Within r²SCAN, AgIn6Ga2 (C2/m) is found to have an energy width ΔE of the hyperbolic window of 0.00 eV and an absorptive part ε2 of the interband dielectric function averaged from 800 to 2500 nm of 92. Within r²SCAN, hexagonal BFe6P2 (P-62m) is found to have a D_calc of 7.24 g/cc. Within r2SCAN shifted to the HSE06 gap, K2Ti2Sn2O7 (P-3m1) is found to have a direct-transition absorption onset at α = 1 × 10⁴ cm⁻¹ of 3.43 eV, a calculated absorption threshold measured from the band-gap energy of 0.21 eV, a direct-transition absorption onset at α = 10 × 10⁴ cm⁻¹ of 3.74 eV, an α_direct at λ = 589 nm of 0.00 per μm and a photovoltaic efficiency limit of a 0.5 μm film from direct optical transitions of 1.4 %. orthorhombic AsO6V2 (P212121) was studied in r2SCAN+U, where its B/G equals 1.75, its longitudinal wave velocity equals 6.97 km s⁻¹, its shear sound velocity equals 3.97 km s⁻¹, its average sound speed v_avg equals 4.41 km s⁻¹, its Debye temp. equals 589 K and its κ_min equals 1.7 W/mK. Within r²SCAN, tetragonal AgGe2Rh5Y2 (P4/mbm) is found to have an Y 4d projected DOS at the Fermi level (states/eV per Y atom) of 0.30, a Rh 4d projected DOS at the Fermi level (states/eV per Rh atom) of 0.43, an Ag 4d projected DOS at the Fermi level (states/eV per Ag atom) of 0.045, a Ge 4s projected DOS at the Fermi level (states/eV per Ge atom) of 0.030 and a Ge 4p projected DOS at the Fermi level (states/eV per Ge atom) of 0.23. monoclinic Li4MnO6Zn (C2) was studied in r2SCAN+U, where its magnetization M equals 0.00 μB/atom. Within HSE, rhombohedral GaLaPo2 (R-3m) is found to have a calculated minimum direct band gap of 1.41 eV, a calculated energy gap including spin-orbit interaction of 0.33 eV and a calculated smallest direct gap including spin–orbit coupling (SOC) of 1.02 eV. rhombohedral Fe7Si2Y3 (R-3m) was studied in r²SCAN, where its mean atomic volume equals 15.5 Å^3/atom.